Formula, Space group, Case, Method, Result, measured
B11 CuTi, -, (110) in-plane biaxial strain of +3%, r²SCAN, lattice constant a 3.115 Å; lattice constant c 6.038 Å; density 6.323 g/cm³; mean distance to the nearest neighbour 2.560 Å; shortest distance from Cu to its first shell of neighbours 2.511 Å; longest distance from Cu to its first shell of neighbours 2.792 Å, "unstrained CuTi (amorphous): density 6.25 g/cm³; unstrained CuTi (γ, B11, P4/nmm): a = 3.12, c = 5.9 Å"
ZnLaSi, #109, -, SevenNet-l3i5 (machine-learned potential), bulk modulus 75 GPa, -
GeBi4Te7, #164, -0.8% strain applied along the [11-20] axis, HSE06, calculated smallest direct gap 0.965 eV, unstrained GeBi4Te7 (P-3m1): band gap 0.21 eV (electrical resistivity)
BiNi2PTe2, #6, -, r2SCAN+rVV10, density 7.875 g/cm³; mean distance to the nearest neighbour 2.404 Å; mean distance from P to its 3 nearest neighbours 2.258 Å; mean distance from Bi to its 3 nearest neighbours 2.675 Å, -